Relaxed structures from a DFT study of an As vacancy near the interface of Al2O3 on In0.5Ga0.5As(110)

They can include metastable forms and reference structures, such as a clean host or a free molecule. Learned potentials proposed many of the starting structures, and made any amorphous part.

A periodic cell (Al60As53Ga30H4In24O90, charge -1), relaxed in HSE06:
261
Lattice="11.849 0 0 0 12.4576 0 0.4713 -0.3127 30.4117" pbc="T T T"
As 1.65 4.075 0.193
As 1.644 8.17 0.217
As 7.382 8.247 0.203
As 1.64 12.367 0.332
As 7.83 4.133 0.429
Ga 3.109 6.126 0.518
Ga 9.098 1.906 0.639
Ga 8.925 6.445 0.681
Ga 8.96 10.034 0.727
As 7.759 12.276 0.835
Ga 2.744 2.028 0.908
Ga 2.749 10.235 0.864
H 8.572 12.292 2.116
In 0.233 4.069 2.404
In 6.133 4.1 2.509
In 6.085 8.149 2.495
In 0.286 8.161 2.46
In 0.181 12.302 2.521
As 4.459 6.101 2.609
As 10.452 6.143 2.587
As 4.429 10.191 2.647
As 10.494 1.974 2.651
As 4.468 2.052 2.651
As 10.461 10.187 2.655
In 5.859 12.337 2.724
As 1.692 4.031 4.623
As 7.665 4.012 4.641
As 1.744 8.132 4.639
As 7.636 8.149 4.623
Ga 9.011 1.928 4.687
Ga 3.068 1.966 4.732
Ga 3.136 6.065 4.691
Ga 9.045 6.094 4.671
Ga 3.074 10.224 4.729
Ga 9.003 10.223 4.677
As 1.721 12.314 4.661
As 7.606 12.31 4.702
In 0.117 3.974 6.728
In 6.07 3.975 6.746
In 0.108 8.132 6.687
In 6.05 8.12 6.727
As 10.366 10.216 6.732
In 0.114 12.297 6.741
As 4.442 1.917 6.795
As 10.354 1.906 6.779
As 4.464 6.036 6.765
As 10.368 6.053 6.764
As 4.467 10.211 6.761
In 6.042 12.303 6.816
As 1.717 8.104 8.747
As 1.681 3.933 8.841
Ga 3.053 6.013 8.809
As 7.622 8.117 8.818
Ga 3.073 10.199 8.813
Ga 8.989 10.202 8.805
As 1.685 12.263 8.835
Ga 3.08 1.863 8.889
Ga 8.995 1.893 8.893
As 7.613 3.963 8.863
Ga 8.989 6.04 8.855
As 7.628 12.279 8.887
In 11.967 8.108 10.81
As 10.345 10.158 10.844
In 5.988 3.926 10.947
In 11.901 3.943 10.921
As 4.387 6.014 10.884
As 10.326 6.032 10.939
In 5.985 8.084 10.879
As 4.455 10.198 10.86
In 11.949 12.24 10.941
As 4.448 1.814 10.982
As 10.322 1.854 10.997
In 6.132 12.212 11.055
Ga 2.971 6.088 12.919
As 1.598 8.18 12.947
Ga 3.037 10.21 12.878
Ga 2.992 1.86 13.024
As 1.666 3.976 12.988
Ga 8.885 5.913 13.013
As 7.52 7.969 12.982
Ga 8.954 1.779 13.137
As 7.519 3.846 13.078
Ga 9.247 9.788 13.075
As 7.768 12.043 13.145
As 1.628 12.237 13.065
In 11.339 8.693 14.585
As 4.489 10.224 14.926
In 11.883 4.056 15.034
As 10.331 6.165 14.997
In 11.552 11.766 14.955
As 10.55 1.822 15.068
As 4.346 1.905 15.147
As 4.206 6.057 15.051
In 5.91 8.052 15.056
In 6.119 -0.129 15.203
In 5.891 4.009 15.177
Ga 2.795 9.93 16.648
Ga 2.362 6.449 16.716
As 0.891 8.43 16.815
As 1.738 12.207 16.871
Ga 2.732 2.069 17.032
As 7.809 3.752 17.025
Ga 8.914 5.939 16.992
As 7.466 7.966 17.218
Ga 9.589 1.492 17.31
As 7.599 0.047 17.382
As 1.266 4.19 17.362
Ga 8.508 10.265 17.477
H 3.525 9.473 18.06
O 10.324 9.983 18.176
Al 11.605 11.235 18.157
H 7.021 3.966 18.316
O 3.326 6.753 18.296
O 10.72 0.257 18.521
O 3.441 1.555 18.823
O 9.83 5.484 18.929
O 10.476 2.656 18.978
Al 11.123 4.28 19.092
Al 2.28 0.181 19.203
O 4.636 4.337 19.194
Al 3.859 8.071 19.354
O 8.056 10.034 19.488
Al 3.266 5.513 19.617
Al 7.071 8.545 19.64
O 5.265 9.187 19.56
O 0.81 11.181 19.595
Al 11.267 1.315 19.804
Al 9.892 9.278 19.762
Al 3.933 2.833 19.949
O 8.837 7.857 19.928
O 6.31 11.694 20.082
O 1.18 1.266 20.212
O 5.926 2.478 20.24
Al 6.062 4.239 20.229
O 3.287 11.418 20.199
O 2.516 3.93 20.289
Al 8.91 6.188 20.277
O 2.412 8.651 20.315
O 1.561 6.123 20.356
O 4.411 6.732 20.445
Al 4.927 10.721 20.374
O 7.217 5.588 20.46
Al 1.931 10.299 20.532
Al 6.385 0.865 20.652
O 11.403 8.66 20.668
Al 8.152 11.276 20.748
O 11.466 4.329 20.882
Al 1.016 7.649 20.938
O 9.928 10.719 20.892
O 8.133 0.657 20.977
O 6.685 8.072 21.393
O 10.749 1.196 21.547
Al 1.407 4.664 21.471
Al 5.8 6.478 21.518
O 3.615 2.155 21.626
Al 1.911 1.874 21.721
O 5.326 4.629 21.827
O 9.736 6.102 21.912
Al 11.186 10.071 21.958
O 5.447 0.587 22.08
Al 9.102 1.514 22.121
O 1.215 10.106 22.139
O 4.988 10.342 22.14
Al 10.319 4.433 22.241
O 7.704 10.593 22.38
O 8.921 3.262 22.508
O 1.122 3.155 22.568
Al 6.433 9.353 22.564
O 0.573 7.158 22.682
O 2.486 5.388 22.786
O 1.49 0.555 22.902
Al 4.881 2.116 22.934
Al 11.561 0.513 22.997
Al 10.645 7.281 23.001
O 5.112 6.678 23.123
O 10.478 8.998 23.204
Al 4.847 11.792 23.238
Al 4.223 5.104 23.256
O 11.079 11.364 23.3
O 8.955 0.569 23.62
O 11.213 4.531 23.723
Al 1.987 9.78 23.694
O 6.547 2.174 23.843
O 2.871 8.269 23.815
Al 1.948 6.678 23.911
Al 7.997 11.502 23.904
O 4.321 3.515 24.025
Al 7.758 3.457 24.022
O 4.143 0.861 24.079
O 3.207 11.035 24.111
O 6.123 8.798 24.179
O 6.315 11.856 24.243
O 11.207 1.644 24.287
Al 0.524 3.056 24.287
Al 2.415 0.595 24.436
Al 4.502 7.711 24.393
O 7.126 4.911 24.575
O 10.172 6.818 24.633
Al 10.764 10.157 24.593
O 3.571 6.115 24.891
O 0.74 9.809 24.912
O 8.912 10.43 24.942
O 2.103 2.265 24.969
Al 6.195 0.936 25.171
Al 9.568 1.37 25.165
O 8.924 3.024 25.292
Al 11.28 5.429 25.269
O 0.928 6.49 25.416
Al 3.726 2.844 25.535
O 12.126 3.904 25.842
O 7.831 0.631 25.915
Al 6.555 8.557 25.89
O 2.091 -0.135 26.019
Al 3.305 11.043 25.954
O 7.556 7.087 26.075
O 4.834 8.195 26.12
Al 6.918 5.37 26.222
Al 9.305 7.099 26.152
O 5.07 1.843 26.278
O 4.9 11.338 26.325
O 10.8 10.343 26.379
Al 3.808 5.666 26.601
O 3.028 4.037 26.712
O 10.165 1.5 26.82
O 10.231 5.712 26.756
O 2.527 9.732 26.838
Al 0.678 9.987 26.773
Al 9.01 10.15 26.763
O 7.176 9.855 26.904
O 5.411 5.434 26.955
Al 9.047 3.108 27.107
Al 1.359 3.716 27.224
Al 1.226 6.873 27.163
O 9.473 8.426 27.29
O 7.771 4.346 27.433
O 2.945 6.999 27.451
Al 3.775 8.611 27.517
O 12.178 8.323 27.601
Al 7.96 0.399 27.68
Al 5.776 10.736 27.686
Al 1.795 0.386 27.767
O 0.977 2.033 27.81
O 0.785 5.311 27.948
O 0.528 11.524 27.939
O 9.107 11.53 27.942
Al 4.996 1.24 28.025
O 6.321 -0.086 28.216
O 3.417 0.626 28.241
Al 11.117 1.91 28.222
O 8.115 2.038 28.237
O 10.438 3.561 28.3
Al 10.896 5.259 28.337
O 4.804 9.56 28.518
Al 10.684 8.294 28.62
Al 7.006 3.352 28.804
Al 10.751 11.526 28.76
O 5.492 2.599 28.949
O 10.539 6.642 29.349
O 10.713 0.756 29.476
O 10.595 9.861 29.48
H 4.649 5.813 29.772

A periodic cell (Al60As53Ga30H4In24O90, charge -2, net moment 1 μB), relaxed in HSE06:
261
Lattice="11.849 0 0 0 12.4576 0 0.4713 -0.3127 30.4117" pbc="T T T"
As 1.639 4.067 0.194
As 1.631 8.157 0.225
As 7.381 8.254 0.2
As 1.629 12.349 0.33
As 7.831 4.147 0.434
Ga 3.099 6.116 0.522
Ga 9.101 1.918 0.629
Ga 8.928 6.458 0.681
Ga 8.958 10.047 0.719
As 7.759 12.285 0.827
Ga 2.731 2.013 0.898
Ga 2.744 10.221 0.858
H 8.567 12.304 2.112
In 0.228 4.061 2.407
In 6.125 4.091 2.507
In 6.082 8.138 2.49
In 0.281 8.152 2.473
In 0.173 12.288 2.519
As 4.46 2.04 2.635
As 10.489 1.964 2.645
As 4.451 6.091 2.61
As 10.446 6.135 2.59
As 4.423 10.177 2.639
As 10.451 10.177 2.653
In 5.851 12.324 2.711
As 1.686 4.013 4.622
As 7.651 3.992 4.639
As 7.625 8.126 4.622
Ga 3.063 1.946 4.721
Ga 8.999 1.907 4.675
Ga 3.128 6.048 4.696
Ga 9.035 6.072 4.671
As 1.734 8.113 4.652
Ga 3.068 10.201 4.724
Ga 8.993 10.2 4.676
As 1.716 12.294 4.651
As 7.594 12.287 4.688
In 0.105 3.945 6.727
In 6.055 3.949 6.748
In 6.043 8.088 6.733
In 11.949 8.102 6.71
As 10.355 10.184 6.728
In 0.104 12.264 6.728
As 4.43 1.888 6.783
As 10.343 1.874 6.756
As 4.447 6.011 6.772
As 10.358 6.024 6.761
As 4.453 10.175 6.754
In 6.027 12.268 6.801
As 1.659 3.899 8.84
Ga 3.033 5.979 8.823
As 1.681 8.063 8.787
As 7.615 8.072 8.821
Ga 3.053 10.145 8.807
Ga 8.987 10.157 8.814
As 1.677 12.22 8.811
Ga 3.058 1.833 8.877
Ga 8.978 1.85 8.864
As 7.605 3.928 8.854
Ga 8.987 5.999 8.861
As 7.615 12.232 8.861
As 4.434 10.12 10.841
As 4.444 1.791 10.946
As 10.317 1.798 10.943
In 5.984 3.896 10.945
In 11.89 3.896 10.939
As 4.352 5.963 10.902
In 5.972 8.016 10.884
In 11.952 8.051 10.894
As 10.323 10.101 10.866
In 11.936 12.179 10.915
As 10.304 5.978 10.953
In 6.078 12.16 11.001
Ga 3.01 10.077 12.865
Ga 3.021 1.837 13.006
As 1.641 3.915 13.016
Ga 2.928 6.049 12.954
As 7.479 7.903 13
As 1.724 12.199 12.952
Ga 8.932 1.703 13.052
As 7.52 3.784 13.066
Ga 8.877 5.866 13.051
As 1.497 8.118 13.08
Ga 9.117 9.798 13.082
As 7.681 12.009 13.084
In 11.131 8.849 14.812
In 11.706 11.746 14.798
As 4.429 10.08 14.913
As 10.538 1.7 14.954
As 10.297 6.128 15.042
In 11.817 3.999 15.057
As 4.232 5.927 15.053
In 5.916 7.937 15.132
As 4.334 1.795 15.156
In 5.928 3.861 15.2
In 6.059 12.16 15.187
Ga 2.394 6.377 16.699
Ga 9.054 9.823 16.673
Ga 2.735 9.859 16.66
As 0.881 8.299 16.88
As 1.69 12.155 16.878
Ga 9.329 1.157 17.01
Ga 2.694 2.043 17.024
As 7.883 3.505 17.036
Ga 8.902 5.774 17.06
As 7.688 11.872 17.201
As 7.482 7.797 17.267
As 1.239 4.147 17.368
H 3.531 9.471 18.05
O 10.428 9.982 18.181
Al 11.571 11.321 18.228
H 7.113 3.56 18.349
O 3.346 6.761 18.282
O 10.673 0.361 18.477
O 3.425 1.574 18.817
O 9.83 5.5 18.937
Al 2.258 0.212 19.22
Al 11.143 4.329 19.189
O 4.645 4.359 19.194
O 10.445 2.786 19.318
Al 3.865 8.103 19.335
O 5.269 9.225 19.545
Al 3.284 5.551 19.624
Al 7.093 8.596 19.617
O 8.054 10.05 19.604
O 0.812 11.268 19.638
Al 9.818 9.363 19.731
Al 11.231 1.365 19.818
Al 3.923 2.857 19.943
O 8.857 7.872 19.902
O 6.287 11.797 20.015
O 1.17 1.315 20.212
Al 6.053 4.268 20.249
O 3.292 11.453 20.189
O 5.914 2.51 20.256
O 2.525 3.97 20.302
Al 8.904 6.221 20.276
O 2.414 8.698 20.3
Al 4.947 10.771 20.335
O 1.62 6.183 20.365
O 4.424 6.77 20.44
O 7.219 5.597 20.464
Al 1.937 10.342 20.537
Al 6.387 0.91 20.686
O 11.388 8.703 20.686
Al 8.18 11.325 20.753
Al 1.009 7.697 20.917
O 9.969 10.812 20.882
O 8.134 0.705 20.986
O 11.523 4.527 20.959
O 6.699 8.101 21.388
Al 1.434 4.733 21.491
Al 5.812 6.522 21.511
O 10.768 1.191 21.583
O 3.61 2.178 21.628
Al 1.899 1.921 21.718
O 5.322 4.663 21.84
O 9.698 6.15 21.939
Al 11.186 10.107 21.948
O 5.457 0.627 22.108
Al 9.127 1.558 22.113
O 1.223 10.147 22.144
O 5.017 10.395 22.114
Al 10.322 4.495 22.258
O 7.717 10.658 22.395
O 8.936 3.302 22.525
Al 6.458 9.398 22.539
O 1.132 3.202 22.585
O 0.579 7.197 22.682
O 2.503 5.433 22.808
O 1.501 0.598 22.915
Al 4.875 2.157 22.939
Al 11.575 0.537 23.019
Al 10.644 7.331 22.985
O 5.129 6.717 23.123
O 10.473 9.043 23.208
Al 4.857 11.821 23.239
Al 4.239 5.147 23.267
O 11.093 11.392 23.324
O 8.955 0.62 23.628
Al 1.992 9.816 23.691
O 11.201 4.559 23.751
O 2.881 8.308 23.817
O 6.546 2.22 23.854
Al 1.952 6.727 23.911
Al 8.002 11.553 23.916
Al 7.769 3.493 24.025
O 4.322 3.555 24.034
O 4.149 0.899 24.095
O 3.228 11.058 24.11
O 6.133 8.849 24.164
O 11.223 1.673 24.311
Al 0.524 3.097 24.294
O 6.315 11.892 24.264
Al 2.422 0.647 24.442
Al 4.517 7.757 24.384
O 7.132 4.944 24.588
O 10.195 6.87 24.635
Al 10.769 10.187 24.597
O 3.594 6.16 24.901
O 0.753 9.836 24.92
O 2.108 2.308 24.993
O 8.915 10.473 24.956
Al 6.196 0.981 25.17
Al 9.578 1.411 25.166
O 8.929 3.061 25.304
Al 11.292 5.475 25.274
O 0.945 6.529 25.425
Al 3.734 2.883 25.544
O 7.829 0.671 25.922
O 12.137 3.948 25.855
Al 6.569 8.606 25.872
Al 3.312 11.071 25.945
O 2.103 -0.102 26.018
O 7.566 7.131 26.067
Al 9.316 7.14 26.146
O 4.848 8.245 26.113
Al 6.928 5.412 26.23
O 5.075 1.881 26.29
O 10.808 10.369 26.387
O 4.896 11.375 26.351
Al 3.826 5.709 26.605
O 3.045 4.079 26.724
O 10.165 1.531 26.828
O 10.239 5.754 26.759
O 2.536 9.767 26.845
Al 0.687 10.016 26.773
Al 9.016 10.185 26.767
O 7.182 9.89 26.91
O 5.427 5.484 26.976
Al 9.05 3.141 27.113
Al 1.374 3.752 27.226
Al 1.242 6.907 27.171
O 9.478 8.458 27.296
O 7.778 4.383 27.443
O 2.961 7.039 27.459
Al 3.792 8.649 27.512
O 12.189 8.354 27.609
Al 7.963 0.433 27.681
Al 5.783 10.766 27.698
Al 1.803 0.421 27.759
O 0.983 2.066 27.81
O 0.536 11.559 27.936
O 9.113 11.564 27.946
Al 5 1.271 28.031
O 0.797 5.347 27.957
O 6.327 -0.055 28.229
Al 11.124 1.945 28.222
O 8.118 2.071 28.243
O 3.415 0.672 28.261
O 10.444 3.596 28.304
Al 10.906 5.293 28.334
O 4.813 9.588 28.532
Al 10.692 8.323 28.619
Al 7.009 3.385 28.806
Al 10.759 11.556 28.756
O 5.497 2.63 28.956
O 10.545 6.671 29.353
O 10.72 0.787 29.475
O 10.6 9.89 29.48
H 4.639 5.806 29.777

A periodic cell (Al60As53Ga30H4In24O90, charge -3), relaxed in HSE06:
261
Lattice="11.849 0 0 0 12.4576 0 0.4713 -0.3127 30.4117" pbc="T T T"
As 1.653 4.068 0.18
As 1.645 8.158 0.21
As 7.389 8.25 0.189
As 1.648 12.353 0.319
As 7.843 4.148 0.432
Ga 3.115 6.117 0.506
Ga 9.11 1.916 0.625
Ga 8.938 6.458 0.679
Ga 8.962 10.047 0.707
Ga 2.767 10.22 0.832
As 7.765 12.285 0.817
Ga 2.753 2.018 0.88
H 8.573 12.301 2.101
In 0.243 4.06 2.397
In 6.14 4.091 2.505
In 6.093 8.136 2.483
In 0.298 8.152 2.462
In 0.19 12.288 2.508
As 4.474 2.042 2.621
As 10.504 1.963 2.631
As 4.463 6.089 2.592
As 10.462 6.136 2.578
As 4.437 10.177 2.618
As 10.466 10.177 2.624
In 5.862 12.325 2.708
As 1.698 4.011 4.61
As 7.669 3.99 4.63
As 1.749 8.11 4.639
As 7.639 8.123 4.608
Ga 9.01 10.197 4.643
As 1.734 12.291 4.636
Ga 3.078 1.946 4.71
Ga 9.016 1.903 4.665
Ga 3.143 6.045 4.679
Ga 9.053 6.072 4.665
Ga 3.085 10.198 4.709
As 7.608 12.285 4.676
As 10.363 1.868 6.737
In 0.12 3.942 6.723
In 6.074 3.946 6.744
As 4.463 6.005 6.748
In 0.122 8.097 6.71
In 6.057 8.083 6.728
As 4.47 10.172 6.736
As 10.377 10.18 6.676
In 0.124 12.259 6.72
As 4.444 1.888 6.768
As 10.374 6.022 6.75
In 6.041 12.268 6.798
As 1.669 3.897 8.834
As 7.632 3.919 8.84
Ga 3.05 5.974 8.805
As 1.697 8.055 8.786
As 7.63 8.07 8.807
Ga 3.07 10.135 8.797
Ga 9.009 10.151 8.754
As 1.697 12.217 8.798
As 7.633 12.226 8.848
Ga 3.071 1.831 8.87
Ga 9 1.84 8.852
Ga 9.005 5.999 8.862
As 4.454 10.117 10.821
As 10.359 10.09 10.766
As 4.446 1.781 10.938
As 10.333 1.794 10.93
In 6.004 3.874 10.931
In 11.899 3.898 10.947
As 4.391 5.94 10.858
In 5.987 8.009 10.885
In 11.998 8.046 10.936
In 11.952 12.17 10.908
As 10.319 5.986 10.951
In 6.093 12.159 11.002
Ga 3.017 10.02 12.846
Ga 2.961 6.059 12.9
Ga 8.932 1.704 13.04
Ga 3.004 1.813 13.006
As 1.656 3.917 13.016
Ga 8.868 5.889 13.047
As 7.498 7.94 12.992
Ga 9.211 9.815 12.988
As 1.725 12.157 12.955
As 7.53 3.789 13.054
As 1.525 8.069 13.127
As 7.701 12.004 13.069
In 11.667 11.745 14.79
As 10.537 1.718 14.941
As 4.445 10.081 14.894
In 11.803 4.03 15.049
As 4.24 5.917 15.024
In 10.874 8.944 14.96
As 4.337 1.781 15.146
As 10.269 6.156 15.055
In 5.921 7.931 15.133
In 5.926 3.855 15.185
In 6.085 12.148 15.193
Ga 2.741 9.857 16.631
Ga 2.395 6.389 16.673
Ga 9.052 9.825 16.694
As 0.883 8.313 16.807
As 1.682 12.146 16.882
Ga 9.288 1.134 16.968
Ga 2.685 2.03 17.011
As 7.87 3.506 17.033
Ga 8.851 5.79 17.059
As 7.422 7.791 17.308
As 7.645 11.879 17.256
As 1.232 4.147 17.365
H 3.532 9.451 18.032
O 10.423 9.988 18.25
Al 11.558 11.319 18.241
H 7.072 3.543 18.331
O 3.332 6.76 18.274
O 10.675 0.369 18.478
O 3.419 1.573 18.821
O 9.814 5.499 18.95
Al 2.248 0.214 19.219
Al 11.128 4.331 19.193
O 4.636 4.36 19.194
Al 3.852 8.108 19.32
O 10.425 2.795 19.373
Al 3.274 5.553 19.613
Al 7.071 8.591 19.629
O 5.248 9.231 19.57
O 8.032 10.045 19.636
O 0.801 11.279 19.656
Al 11.223 1.365 19.817
Al 9.794 9.365 19.765
Al 3.913 2.859 19.939
O 8.84 7.873 19.932
O 6.276 11.789 20.056
O 1.164 1.323 20.214
Al 6.042 4.271 20.25
O 3.281 11.46 20.205
O 5.905 2.514 20.265
O 2.519 3.972 20.306
Al 8.89 6.219 20.282
O 2.4 8.704 20.301
O 1.62 6.19 20.374
O 4.411 6.772 20.438
Al 4.929 10.772 20.355
O 7.207 5.594 20.486
Al 1.926 10.348 20.544
Al 6.381 0.915 20.689
O 11.368 8.694 20.726
Al 8.158 11.327 20.77
Al 1.002 7.7 20.922
O 9.945 10.81 20.925
O 8.125 0.708 20.996
O 11.526 4.545 20.965
O 6.678 8.103 21.406
Al 1.431 4.738 21.491
Al 5.795 6.525 21.512
O 10.767 1.181 21.591
O 3.605 2.182 21.631
Al 1.893 1.923 21.716
O 5.302 4.66 21.843
O 9.69 6.15 21.949
Al 11.176 10.109 21.968
O 5.459 0.641 22.122
Al 9.129 1.56 22.11
O 5 10.402 22.139
O 1.216 10.151 22.156
Al 10.323 4.499 22.256
O 7.699 10.661 22.418
O 8.939 3.303 22.529
O 1.129 3.203 22.588
Al 6.442 9.401 22.551
O 0.577 7.202 22.695
O 2.492 5.434 22.818
O 1.501 0.601 22.919
Al 4.871 2.171 22.937
Al 11.576 0.537 23.023
Al 10.639 7.338 22.981
O 5.117 6.716 23.129
O 10.468 9.048 23.235
Al 4.856 11.836 23.249
Al 4.227 5.148 23.266
O 11.095 11.397 23.348
O 8.949 0.625 23.632
Al 1.986 9.821 23.698
O 11.197 4.554 23.755
O 2.876 8.315 23.833
O 6.545 2.238 23.858
Al 1.945 6.732 23.916
Al 7.994 11.56 23.928
Al 7.778 3.502 24.021
O 4.316 3.561 24.042
O 4.145 0.913 24.103
O 3.214 11.072 24.121
O 6.121 8.849 24.178
O 11.223 1.674 24.316
Al 0.521 3.099 24.294
O 6.308 11.905 24.282
Al 2.42 0.643 24.447
Al 4.51 7.755 24.395
O 7.145 4.951 24.59
O 10.192 6.866 24.634
Al 10.767 10.193 24.615
O 3.585 6.163 24.909
O 0.752 9.841 24.935
O 2.102 2.306 24.999
O 8.91 10.486 24.972
Al 6.203 1.004 25.168
Al 9.58 1.414 25.164
O 8.931 3.064 25.306
Al 11.288 5.474 25.272
O 0.94 6.528 25.431
Al 3.729 2.877 25.544
O 7.829 0.682 25.927
O 12.136 3.948 25.858
Al 6.562 8.603 25.883
O 2.102 -0.098 26.031
Al 3.302 11.068 25.954
O 7.561 7.131 26.074
Al 9.312 7.136 26.141
O 4.844 8.238 26.129
Al 6.928 5.41 26.231
O 5.078 1.884 26.295
O 10.804 10.368 26.405
O 4.887 11.348 26.362
Al 3.824 5.705 26.608
O 3.044 4.076 26.727
O 10.165 1.529 26.828
O 10.235 5.751 26.759
Al 0.685 10.013 26.784
Al 9.009 10.182 26.776
O 2.532 9.764 26.859
O 7.177 9.884 26.925
O 5.425 5.476 26.974
Al 9.049 3.139 27.113
Al 1.373 3.749 27.227
Al 1.24 6.903 27.175
O 9.473 8.453 27.293
O 7.777 4.381 27.446
O 2.959 7.034 27.466
Al 3.787 8.646 27.526
O 12.186 8.349 27.611
Al 7.959 0.434 27.682
Al 5.777 10.76 27.71
Al 1.805 0.42 27.771
O 0.983 2.064 27.813
O 0.537 11.557 27.94
O 9.105 11.565 27.95
Al 5.004 1.274 28.034
O 0.796 5.343 27.96
O 6.324 -0.057 28.23
Al 11.124 1.942 28.219
O 8.119 2.07 28.246
O 3.42 0.679 28.262
O 10.443 3.593 28.303
Al 10.905 5.29 28.332
Al 10.688 8.318 28.615
O 4.809 9.583 28.552
Al 10.756 11.554 28.747
Al 7.013 3.385 28.813
O 5.501 2.629 28.964
O 10.548 6.668 29.349
O 10.723 0.783 29.47
O 10.6 9.888 29.467
H 4.65 5.805 29.755
